crystal & space group & system & method & remark & largest moment on an atom in LDA [μB] \\
\hline
NdTm4OsTe4 & Cm & compare: mixture & LDA & 4f moments left out & 0.00 \\